At the DFT (PBEsol) level, the band of the symmetric N-H stretch of weakly hydrogen-bonded NH2 bonded to two Hf (2 modes per cell) at the reacting site after the step N-H* + HfCl4 → N-HfCl3* + HCl on monoclinic HfO2(001) after amination, bearing bridging NH2 at 3.8 nm⁻² and bridging OH at 3.8 nm⁻² (1.1 nm² surface cell) (remark: such values missed their lab check in r2SCAN+rVV10; the product may have lower forms) shows an intensity-weighted mean harmonic frequency of 3338 cm-1.
According to optB88-vdW//rev-vdW-DF2, the reaction C6H6* → cyclo[CCHCHCHCHCH]* + H* on Si/Ti-terminated Ti5Si3(0001) (remark: not checked against measurements; the program warned about an electronic state) has a reaction energy for separately adsorbed reactants and products of -0.74 eV.
According to hybrid DFT (HSE06), a substitutional Bi impurity at the Ga site (Bi_Ga) in cubic AsGa (total magnetization (μB): 1 for q = +1, 0 for q = 0) (remark: such values missed their lab check) has a relaxation energy in charge state +1, from the equilibrium geometry of charge state 0 of 0.10 eV, a Huang–Rhys factor for lattice relaxation after the charge-state change 0 → +1, evaluated in charge state +1 of 5.1, an effective vibrational energy ħΩ of the charge +1 state along the +1/0 configuration coordinate of 19 meV, a relaxation energy in charge state 0, from the equilibrium geometry of charge state +1 of 0.11 eV, a Huang–Rhys factor for lattice relaxation after the charge-state change +1 → 0, evaluated in charge state 0 of 5.1 and an effective vibrational energy ħΩ of the charge 0 state along the +1/0 configuration coordinate of 19 meV.
According to PBE0-D3(BJ)//ωB97X-D3(BJ), the gas-phase ligand exchange MoO2I2 + Al(N(CH3)2)3 → MoO2(N(CH3)2)I + Al(N(CH3)2)2I (remark: not checked against measurements) has a relative enthalpy ΔH of the singlet TS in step 1 of 2 at 298 K (separated reactants as zero) of -47.5 kJ/mol.
According to hybrid DFT (HSE06), Ti on In's site next to a vacancy of O in bixbyite In2O3 in Ia-3 (on the In site with 6 O neighbours at a mean 2.19 Å, net spin 1 μB at charge +2 and 0 μB at charge +1, in a metastable form at charge +1) (remark: a lower state was found; one charge is never the lowest (negative U); the pair isn't bound at some charges; such energies were too low in their lab check) has an optical ionization energy (vertical) for electron detrapping from charge +1 of 0.63 eV.
According to r2SCAN+rVV10, the (001) surface of β (C2/m) Ga2O3 (with water at a chemical potential of -1.5 eV from a free molecule's energy at 0 K, lowest termination found) (remark: this method missed its lab check) has a surface energy γ of 1.18 J/m².
At the hybrid DFT (HSE06) level, Ge on Si's site next to O on N's site in β-Si3N4 in P63/m (in its lowest form at each charge) (remark: not checked against measurements) shows a P_min (q = -1, EF at VBM), lowest principal value of the elastic dipole tensor Pij (P > 0 for expansion) of 1.3 eV, an intermediate principal value of the elastic dipole tensor (positive = expansive) for charge state -1, Fermi level at the VBM of 2.1 eV and an elastic dipole tensor, max. principal value (q = -1, EF at VBM, > 0 for expansion) of 16.3 eV.
At the r2SCAN on r2SCAN+rVV10 geometries level, a Ti atom (bonded to 4 F, and to N of the surface) of intact adsorbed TiF4 on clean (100)-oriented TiN surface (coverage 0.86 × 10¹⁴ cm⁻²) shows a Bader effective charge of titanium in the ground state of 2.06 e, a net Bader charge of the core-ionized titanium atom, core-hole charge included of 1.71 e and an adsorbate's uptake of Bader electrons in response to core ionisation (overstates the charge transfer) of 1.28.
At the one-shot HSE06 on r2SCAN+rVV10 orbitals and geometries level, a free-standing α-PbO2-type (Pbcn) SnO2(001) slab with 10 cation layers (pristine surface, indexed using lattice parameters 4.7, 5.7 and 5.2 Å) (remark: not checked against measurements) shows a surface energy σ (mean of both faces) of 1.6 J/m², an energy with the rutile-structured bulk (P42/mnm) taken as zero of 322.2 meV per cation and an energy of the parent bulk crystal relative to bulk rutile (P42/mnm) of 59.5 meV per cation.
At the RPBE + harmonic transition-state theory on rescaled r2SCAN geometries and vibrations level, interstitial H (H_i) diffusion in WSi2 (tungsten silicide) in I4/mmm (over-barrier hopping only, fastest axis, (001) in-plane, in H2 at 1 bar, treated as a dilute solid solution with no compound precipitating) (remark: not checked against measurements) shows a log10 permeability in atoms/(m·s) at 100 °C of -6.1, a log10 permeability in atoms/(m·s) at 400 °C of 5.3 and a log10 permeability in atoms/(m·s) at 800 °C of 10.5.
According to DFT (r2SCAN), an O atom (bonded to 2 Ga and 1 Zn; 2.66 Å from the defect) at an O vacancy holding two H (charge 0; as two H on metals; the missing O was bonded to 2 Ga and 1 Zn; nearest metals Ga at 1.7 Å, Ga at 1.9 Å, Zn at 2.0 Å, Zn at 3.0 Å and Ga at 3.1 Å) in amorphous Ga-Zn oxide (Ga:Zn = 2:1) (remark: such values missed their lab check; a learned potential made the glass) has a NQCC C_Q for ¹⁷O of 5.33 MHz and an asymmetry ηQ of the quadrupole coupling tensor of 0.51.
According to r2SCAN+rVV10, a single Ag adatom at a close-packed step on the V(110) surface (remark: this method missed its lab check on barriers; the program warned about an electronic state) has an upper-terrace surface diffusion activation energy, hop mechanism of 0.152 eV, a step-down diffusion barrier via the hopping mechanism, relative to the upper-edge site of 0.924 eV, an Ea for step descent by exchange (initial state at the upper step edge) of 0.452 eV and an EES (exchange), descent saddle relative to terrace saddle of 0.362 eV.
According to RPBE on r2SCAN+rVV10 geometries, one Mg atom on free-standing monolayer 1H-MoTe2 with two Te vacancies, one in each face and as close as they can be (remark: the same calculation in r2SCAN+rVV10 missed its lab check; may not be converged) has a saddle-point energy for passing through, measured from the free-atom limit of 0.05 eV and an energy difference between the penetration transition state and an adatom on the pristine sheet, positive if the transition state is higher of 0.06 eV.
At the DFT (r2SCAN) level, an O atom (bonded to 1 In and 2 Ga; 2.52 Å from the defect) at an O vacancy holding one H (charge -1; as H on metal; the missing O was bonded to 1 In and 2 Ga; nearest metals In at 1.7 Å, Ga at 1.9 Å, Ga at 1.9 Å, Ga at 3.2 Å and Ga at 3.6 Å) in amorphous multicomponent oxide with In, Ga and Zn cations in a mole ratio of 1:4:1 (remark: not checked against measurements; a learned potential made the glass; metals trap two of the electrons, and in HSE06 such forms are almost never as stable as charge +1; without the cell's charged background, about 0.2 eV higher per unit of positive charge; with the core hole its sign may differ) shows an initial-state O 1s core-level binding energy shift relative to the O average in the defect-free film of -0.07 eV and a ΔEB(O 1s, initial state) with respect to the same site in the defect-free cell of -0.46 eV.
According to HISS + one-dimensional multiphonon theory with HSE06 coupling, an interstitial H atom next to a substitutional Zn impurity at the Al site (H_i–Zn_Al) in corundum (Al2O3) (total magnetization (μB): 2 for q = +2, 1 for q = +1) (remark: it has rearranged away from the named sites; one vibration describes it poorly; such values missed their lab check badly, and real capture can be far faster) has a direct multiphonon hole capture cross-section at 300 K, charge state +1 of 7.4e-20 cm².
At the r2SCAN-D4//ωB97X-D3(BJ) level, the product complex of the gas-phase protolysis TaH3Cp2 + N2H4 → TaH3(NH2NH)Cp + CpH (spin singlet) (remark: not checked against measurements) shows an enthalpy change from the free reactants at 298 K of 59.5 kJ/mol.
According to r2SCAN on HSE06 geometries, a substitutional Mn impurity at the Ga site next to a substitutional B impurity at the Ga site (Mn_Ga–B_Ga) in α-GaN (charge -1, spin 5/2, about C1 symmetry, nucleus: Mn with 4 N at 2.07 to 2.12 Å, part of the defect and with the most spin) has an atomic spin population (Voronoi partitioning) of 4.487 electrons.
According to r2SCAN+rVV10 + transition-state theory with a kT/h prefactor, a regular Si-Si bond near the interface of SiO2 on relaxed Si0.5Ge0.5(001) (0.7 Å into the Si0.5Ge0.5 from interface 2, total charge 0, reaction: Si-Si + HF → Si-F + H-Si) (remark: one path at one site in one model; not checked against measurements) has a log10 of the zero-point-energy-corrected forward reaction frequency in Hz (s⁻¹) at 125 °C of -4.0, a log10 of the zero-point-energy-corrected forward reaction frequency in Hz (s⁻¹) at 400 °C of 3.2, a log10(k_reverse [s⁻¹]) at 125 °C, incl. ZPE of -7.6 and a log10(k_reverse [s⁻¹]) at 400 °C, incl. ZPE of 1.0.
At the level of a mean-field microkinetic model on rev-vdW-DF2 (worse than guessing on published processes), thermal ALD of CuAl2 on Al/Cu-terminated θ-CuAl2(101) from Cu(hfac)(vtms), then Al(CH3)3, then H2 (doses: 10 Pa for 2 s then 100 Pa for 10 s then 100 Pa for 10 s, with 5 s purges, hfac: hexafluoroacetylacetonate, vtms: vinyltrimethylsilane, SiC5H12) (remark: this model missed its lab check; the precursor already loosens a ligand as it lands; the model has no sink for the precursor's carbon, so any that stays limits growth; saturation is unsure, as dense layers rebuild the surface; the cycles deposit an excess of the co-reactant's metal, with solid Al2O3 favoured; the co-reactant alone keeps depositing its own metal; not yet steady) shows a net number of Al atoms deposited per unit area per cycle at 400 °C of 3.5 atoms/nm² and a net number of Cu atoms deposited per unit area per cycle at 400 °C of 0.00 atoms/nm².
At the optB88-vdW//rev-vdW-DF2 level, the fragmentation of surface-bound Ni(cyclo[C(CHCH3)CHCHCHCH]) into Ni and cyclo[C(CHCH3)CHCHCHCH] adsorbates on aluminum-terminated NiAl(100) (remark: this method puts whole depositions too far uphill) shows a reaction energy for separately adsorbed reactants and products of -0.13 eV.
According to rev-vdW-DF2, SiH2I2(ads) → SiH2I(ads) + I(ads) on Si-terminated NbSi2(10-12), CH3O-precovered at 7.8 nm⁻² (supercell area of 1.53 nm²) (remark: the saddle has no imaginary mode on a rigid slab; the surface itself rearranges; the layer rearranges into a higher form than its reference, and a lower one may exist) has an iodine-silicon distance in the activated complex (bond being broken) of 2.70 angstrom, a net Bader charge of the adsorbate at the transition state of -0.68 e and an E_ZPE(TS) − E_ZPE(IS) of 0.00 eV.
According to DD-PBE0 on HSE06 geometries, B on Si's site next to interstitial Ni in diamond cubic Si in Fd-3m (charge 0, spin 1/2, about Cs symmetry, nucleus: Si with 4 Si at 2.36 to 2.38 Å, 2.93 Å from the atom with the most spin, mean of 2 alike) (remark: another electronic state than HSE06's) has an atomic spin population (Voronoi partitioning) of 0.002 electrons.
According to PBEsol (partly with r2SCAN force constants) + T-matrix and Boltzmann transport, a substitutional Cu impurity at the Si site (Cu_Si) in 3C-CSi (q = -1, S = 2/2, without phonon–carrier scattering, n_def = 1×10²⁰ cm⁻³) (remark: the same calculation in r2SCAN missed its lab check on dopants that give free carriers; the defect's scattering is probably a little low; leaves out scattering by the defect's spin or reorientation; may not be converged in the phonon mesh; rough, as its electronic state depends on the k-points; sensitive to a small gap between the defect's levels) has a lattice thermal conductivity κL at 300 K for a boundary mean free path of 20 nm of 26.8 W/m·K, a lattice thermal conductivity κL at 300 K for a boundary mean free path of 100 nm of 51.7 W/m·K and a lattice thermal conductivity κL at 300 K for a boundary mean free path of 1000 nm of 70.5 W/m·K.
At the DFT (PBEsol) level, the band of the symmetric C-H stretch of CH3 bonded to Pt (3 modes per cell) at the reacting site after the step Pt(MeCp)Me3 → C9H15Pt* + H* (Pt(MeCp)Me3 dissociates at a C-H bond of the ring's methyl) on adsorbate-free Ru(0001) (1.0 nm² surface cell) (remark: such values missed their lab check in r2SCAN+rVV10; the product may have lower forms) shows an intensity-weighted mean harmonic frequency of 2942 cm-1.